Fe<sub>3</sub>Li<sub>3</sub>Te<sub>2</sub>O<sub>12</sub> [P1]; r2SCAN; ΔE = E(FM) − E(lowest order, noncollinear included) 122 meV per magnetic atom